First-principles data

r²SCAN predicts that TiZrHfN$_{3}$ (space group P3m1, trigonal) has a volume of 11.1 Å³ per atom.

PBE+D3(BJ) predicts that VNbSe$_{5}$ (space group Pm, monoclinic) has a volume of 27.0 Å³ per atom.